Calculated properties

formula	system	theory	magnetic moment per atom [μ_B/atom]
calcite-type iron(III) borate	+1% uniaxial strain along [0001]	r²SCAN+rVV10	0.00